compound  symmetry  case  theory  remark  result
rhombohedral ZrTi<sub>3</sub>C<sub>3</sub>N  R3m  -  GGA-PBEsol  -  density of states N(E) averaged over approximately E<sub>F</sub> ± 0.4 eV 0.206 states/eV per atom
orthorhombic NiPS  Pca2<sub>1</sub>  S<sub>P</sub><sup>×</sup>, 24-atom cell  HSE12s  -  density of states N(E) averaged over approximately E<sub>F</sub> ± 0.4 eV 0.416 states/eV per atom
rhombohedral Ta<sub>6</sub>Mo intermetallic  R-3m  Nb<sub>Ta</sub> (next to 3 Mo and 11 Ta), 1 in 24  HSE06 hybrid DFT  -  density of states N(E) averaged over approximately E<sub>F</sub> ± 0.4 eV 0.915 states/eV per atom
tetragonal Fe<sub>9</sub>Pt<sub>2</sub>Ni intermetallic  P4/mmm  V<sub>Ni</sub><sup>×</sup>, 48-atom cell  TM  -  density of states N(E) averaged over approximately E<sub>F</sub> ± 0.4 eV 0.994 states/eV per atom; spin polarization near the Fermi level -50.02 %; net spin magnetic moment per cell 101.8 Bohr magnetons; max. atomic spin moment m<sub>s</sub> 2.749 Bohr magnetons
monoclinic Sn<sub>6</sub>GeSi<sub>5</sub>  Pm  -  SCAN  -  density of states N(E) averaged over approximately E<sub>F</sub> ± 0.4 eV 0.060 states/eV per atom
tetragonal YPtCuGa<sub>2</sub> intermetallic  P4/nmm  Al<sub>Pt</sub>, 1 in 6  r2SCAN meta-GGA  -  density of states N(E) averaged over approximately E<sub>F</sub> ± 0.4 eV 0.443 states/eV per atom
monoclinic ordered Ag2Te0.5Se0.5S2  Cm  -  WC  -  density of states N(E) averaged over approximately E<sub>F</sub> ± 0.4 eV 0.466 states/eV per atom
monoclinic Sc<sub>3</sub>Cu<sub>2</sub>Al<sub>7</sub> intermetallic  C2/m  Si<sub>Al</sub> (6-fold site), 1 in 21  HISS  -  density of states N(E) averaged over approximately E<sub>F</sub> ± 0.4 eV 0.284 states/eV per atom
trigonal tin silicide SnSi<sub>15</sub>  P3m1  V<sub>Si</sub><sup>×</sup> (site 8 of 15), 64-atom cell  MS-PBEl  -  density of states N(E) averaged over approximately E<sub>F</sub> ± 0.4 eV 0.080 states/eV per atom
orthorhombic titanium molybdenum silicide Ti<sub>3</sub>MoSi<sub>4</sub>  Cmc2<sub>1</sub>  Ti<sub>Mo</sub><sup>×</sup>, 32-atom cell  r2SCAN meta-GGA  -  density of states N(E) averaged over approximately E<sub>F</sub> ± 0.4 eV 0.510 states/eV per atom
D022 VAl<sub>3</sub>  -  Ga<sub>V</sub>, 1 in 9  HSE06 hybrid DFT  -  density of states N(E) averaged over approximately E<sub>F</sub> ± 0.4 eV 0.233 states/eV per atom
tetragonal Ca<sub>2</sub>ZnGa<sub>4</sub>Al<sub>3</sub> intermetallic  P-4m2  -  WC  -  density of states N(E) averaged over approximately E<sub>F</sub> ± 0.4 eV 0.222 states/eV per atom
monoclinic lanthanum palladium germanide La<sub>2</sub>Pd<sub>3</sub>Ge<sub>5</sub>  C2/c  Ge<sub>i</sub><sup>×</sup>, 40-atom cell  r2SCAN meta-GGA  -  density of states N(E) averaged over approximately E<sub>F</sub> ± 0.4 eV 0.333 states/eV per atom
monoclinic vanadium tungsten nitride V<sub>2</sub>W<sub>3</sub>N<sub>5</sub>  Cm  v<sub>N</sub><sup>×</sup> (site 4 of 5), 30-atom cell  r2SCAN meta-GGA  -  density of states N(E) averaged over approximately E<sub>F</sub> ± 0.4 eV 0.406 states/eV per atom
rhombohedral La<sub>8</sub>PtAs<sub>3</sub>Te<sub>4</sub>  R-3m  V<sub>As</sub><sup>×</sup>, 32-atom cell  HISS  -  density of states N(E) averaged over approximately E<sub>F</sub> ± 0.4 eV 0.504 states/eV per atom
trigonal Sc<sub>3</sub>CoAl<sub>3</sub>Sn<sub>2</sub> intermetallic  P31m  -  AM05  -  density of states N(E) averaged over approximately E<sub>F</sub> ± 0.4 eV 0.467 states/eV per atom
trigonal strontium gold germanide Sr<sub>2</sub>Au<sub>6</sub>Ge<sub>3</sub>  P31m  V<sub>Sr</sub><sup>×</sup>, 33-atom cell  r²SCAN+SOC  -  density of states N(E) averaged over approximately E<sub>F</sub> ± 0.4 eV 0.389 states/eV per atom
hexagonal LaYPd<sub>4</sub>Al<sub>2</sub> intermetallic  P-6m2  -  r2SCAN meta-GGA  -  density of states N(E) averaged over approximately E<sub>F</sub> ± 0.4 eV 0.524 states/eV per atom
rhombohedral iron zinc oxide FeZnO<sub>3</sub>  R-3  Cd<sub>Zn</sub>, 1 in 8  HSE06 hybrid DFT  doubtful: the cell isn't fully relaxed  density of states N(E) averaged over approximately E<sub>F</sub> ± 0.4 eV 0.000 states/eV per atom; net spin magnetic moment per cell 32 Bohr magnetons; max. atomic spin moment m<sub>s</sub> 4.131 Bohr magnetons
tetragonal magnesium platinum boride Mg<sub>2</sub>Pt<sub>6</sub>B  P4/mmm  Ar<sub>i</sub><sup>×</sup>, 36-atom cell  r²SCAN+SOC  -  density of states N(E) averaged over approximately E<sub>F</sub> ± 0.4 eV 0.455 states/eV per atom
triclinic LaAg<sub>9</sub>Zn<sub>3</sub> intermetallic  P-1  Cd<sub>Ag</sub> (10-fold site), 1 in 18  DFT-LDA  -  density of states N(E) averaged over approximately E<sub>F</sub> ± 0.4 eV 0.405 states/eV per atom
IrCo4Cu3Al8  Pmm2  -  HSE03  -  density of states N(E) averaged over approximately E<sub>F</sub> ± 0.4 eV 0.224 states/eV per atom; spin polarization near the Fermi level 0.62 %; max. atomic spin moment m<sub>s</sub> 1.284 Bohr magnetons
tetragonal LaCu<sub>2</sub>GeSi  I4mm  -  r²SCAN+SOC  -  density of states N(E) averaged over approximately E<sub>F</sub> ± 0.4 eV 0.270 states/eV per atom
triclinic lead tin mercury selenide Pb<sub>3</sub>Sn<sub>2</sub>HgSe<sub>6</sub>  P-1  -  rev-vdW-DF2  -  density of states N(E) averaged over approximately E<sub>F</sub> ± 0.4 eV 0.180 states/eV per atom
YIrBi  P31m  Sc substituting for Y, 1 in 9  r²SCAN+SOC  -  density of states N(E) averaged over approximately E<sub>F</sub> ± 0.4 eV 0.435 states/eV per atom
tetragonal nickel gallium oxide Ni<sub>2</sub>GaO<sub>4</sub>  I4<sub>1</sub>/amd  -  HISS  -  density of states N(E) averaged over approximately E<sub>F</sub> ± 0.4 eV 0.151 states/eV per atom; spin polarization near the Fermi level 100 %; max. atomic spin moment m<sub>s</sub> 1.493 Bohr magnetons
RuPt4NiGe4  Amm2  -  r²SCAN+SOC  -  density of states N(E) averaged over approximately E<sub>F</sub> ± 0.4 eV 0.458 states/eV per atom
CaCu7O12  Im-3  neutral N interstitial, 40-atom cell  GGA-PBEsol  -  density of states N(E) averaged over approximately E<sub>F</sub> ± 0.4 eV 0.476 states/eV per atom
tetragonal LaPd<sub>6</sub>Bi intermetallic  P4/mmm  Si<sub>Bi</sub>, 1 in 4  r²SCAN+SOC  -  density of states N(E) averaged over approximately E<sub>F</sub> ± 0.4 eV 0.345 states/eV per atom
TiRhCu  I4mm  neutral Ti vacancy, 27-atom cell  TASK  -  density of states N(E) averaged over approximately E<sub>F</sub> ± 0.4 eV 0.502 states/eV per atom
tetragonal Zr<sub>2</sub>Nb intermetallic  P4/nmm  -  GGA-PBEsol  -  density of states N(E) averaged over approximately E<sub>F</sub> ± 0.4 eV 1.444 states/eV per atom
SrPdSn3  I4mm  -  DFT-LDA  -  density of states N(E) averaged over approximately E<sub>F</sub> ± 0.4 eV 0.330 states/eV per atom